Computed values

MgZn3Hf4N8 [C2]; revTPSS (remark: doubtful: it includes the strain energy of another functional's geometry); enthalpy of formation -0.96 eV/atom